Simulation summary

Sb2Te5 (C2/m) by rVV10 -> ΔHf 0.03 eV/atom
WSi5C6 (P3m1) by DFT (LDA) -> ΔHf -0.05 eV/atom
RhCuTe4 (P2/m) by rev-vdW-DF2 (remark: doubtful: it includes the strain energy of another functional's geometry) -> ΔHf -0.18 eV/atom
CuAgPb2N2O2 (Pm) by hybrid DFT (HSE06) (remark: doubtful: it relaxed to a cell whose proportions differ from the given one's by over 8%) -> ΔHf 0.27 eV/atom